third transition structure in the aqueous H₂O₂ etching of the In-O bond of InF₂(H₂O)-OIn(OH)₂(H₂O), an In₂O₃ cluster model, with the O-O bond of H₂O₂ left whole, 3 further explicit waters, etchant at 1 mol/L, a path on which the metal first binds the new group; at this point: In-O breaks
functional: B3LYP-D4/C-PCM
remark: a structure keeps a stray imaginary mode
distance between the central In and the leaving O: 3.106 Å
magnitude of the imaginary wavenumber: 74 cm^-1